Simulation summary

Mn2Co4AlSn (#166) / PET-OMat-S (machine-learned potential) / frequency of the lowest Γ-point optical mode (negative values denote imaginary frequencies) 133.8 1/cm
BiSbSe3 (#12) / PET-OMAD-S (machine-learned potential) (remark: doubtful: it relaxed to a cell whose proportions differ from the given one's by over 8%) / frequency of the lowest Γ-point optical mode (negative values denote imaginary frequencies) -34.43 1/cm
Ta2Mo5 (#139) / EAM (force field) / frequency of the lowest Γ-point optical mode (negative values denote imaginary frequencies) 74.09 1/cm
LaInH6 (#166) / PBEsol / frequency of the lowest Γ-point optical mode (negative values denote imaginary frequencies) 111.4 1/cm
Mn4Co3Pt (#123) / PBEsol / frequency of the lowest Γ-point optical mode (negative values denote imaginary frequencies) 87.73 1/cm
ScAlPAs (#8) / PET-OMat-S+D3(BJ) (machine-learned potential) / frequency of the lowest Γ-point optical mode (negative values denote imaginary frequencies) 48.74 1/cm
Sr2ScIn3O8 (#166) / PBEsol / frequency of the lowest Γ-point optical mode (negative values denote imaginary frequencies) 94.91 1/cm / one-third of the trace of the high-frequency dielectric tensor 4.185 / zero-frequency electronic refractive index (directional average) 2.046 / birefringence Δn (n_e − n_o) 0.022
LuMgSn2 (#129) / PBEsol / frequency of the lowest Γ-point optical mode (negative values denote imaginary frequencies) 57.67 1/cm
LiOsP2O6 (#160) / SevenNet-0 (machine-learned potential) / frequency of the lowest Γ-point optical mode (negative values denote imaginary frequencies) -35.09 1/cm
TiTa2Fe3 (#123) / PBEsol / frequency of the lowest Γ-point optical mode (negative values denote imaginary frequencies) 78.20 1/cm
AgCu2AlTe4 (#121) / PBEsol / frequency of the lowest Γ-point optical mode (negative values denote imaginary frequencies) 45.78 1/cm
Pb3Mg2S5 (#12) / SevenNet-l3i5 (machine-learned potential) / frequency of the lowest Γ-point optical mode (negative values denote imaginary frequencies) -112.4 1/cm
ZrPt5Cu2 (#139) / HSE06 / frequency of the lowest Γ-point optical mode (negative values denote imaginary frequencies) 92.87 1/cm
Co2AuSn (P4/mmm), -2% biaxial strain in the (100) plane / PBEsol / frequency of the lowest Γ-point optical mode (negative values denote imaginary frequencies) 90.23 1/cm
fluorite-type nickel disilicide, under biaxial strain of +0.75% in the (001) plane / r2SCAN / frequency of the lowest Γ-point optical mode (negative values denote imaginary frequencies) 314.7 1/cm
Ti5IrGa2 (#139) / HSE06 / frequency of the lowest Γ-point optical mode (negative values denote imaginary frequencies) 119.6 1/cm
Ca2Pt4AgSb3 (P-4m2) / PET-OMat-S (machine-learned potential) / frequency of the lowest Γ-point optical mode (negative values denote imaginary frequencies) -43.60 1/cm
Hf2Co6C (Fm-3m) / r2SCAN / frequency of the lowest Γ-point optical mode (negative values denote imaginary frequencies) 100.1 1/cm
Ga2Al3PAs4 (#44) / GFN1-xTB (tight binding) / frequency of the lowest Γ-point optical mode (negative values denote imaginary frequencies) 52.39 1/cm
BaPdPb3 (#107) / HSE06 / frequency of the lowest Γ-point optical mode (negative values denote imaginary frequencies) 44.17 1/cm
Ag2CdGeS3Te (#8) / MACE-MPA-0 (machine-learned potential) / frequency of the lowest Γ-point optical mode (negative values denote imaginary frequencies) 32.05 1/cm
C18H12Br4 (#2), P = 8 GPa / MACE-MPA-0+D3(BJ) (machine-learned potential) (remark: doubtful: it relaxed to a cell whose proportions differ from the given one's by over 8%) / frequency of the lowest Γ-point optical mode (negative values denote imaginary frequencies) 45.17 1/cm
V2RhNi (#123) / HSE06 / frequency of the lowest Γ-point optical mode (negative values denote imaginary frequencies) 121.6 1/cm
V5MnCo4 (P4/mmm) / PBEsol / frequency of the lowest Γ-point optical mode (negative values denote imaginary frequencies) 78.99 1/cm
Cd4BeS5 (#119) / PBEsol / frequency of the lowest Γ-point optical mode (negative values denote imaginary frequencies) 38.41 1/cm
BaSrRhH5 (#44) / SevenNet-l3i5 (machine-learned potential) / frequency of the lowest Γ-point optical mode (negative values denote imaginary frequencies) 84.94 1/cm
MgSc2SnO6 (#187) / rigid-ion Morse (force field) / frequency of the lowest Γ-point optical mode (negative values denote imaginary frequencies) 69.73 1/cm
ZrCo5 (Cmmm) / PBEsol / frequency of the lowest Γ-point optical mode (negative values denote imaginary frequencies) 118.1 1/cm
VFePdNi (#10) / r2SCAN (remark: doubtful) / frequency of the lowest Γ-point optical mode (negative values denote imaginary frequencies) 109.9 1/cm
C18H12N2S2 (#2) / rVV10 / frequency of the lowest Γ-point optical mode (negative values denote imaginary frequencies) 44.23 1/cm
Mo3Ir2NiSi3 (#156) / PBEsol / frequency of the lowest Γ-point optical mode (negative values denote imaginary frequencies) 49.78 1/cm
CS14 (#166), P = 1.5 GPa / r²SCAN+D3(BJ) / frequency of the lowest Γ-point optical mode (negative values denote imaginary frequencies) 36.24 1/cm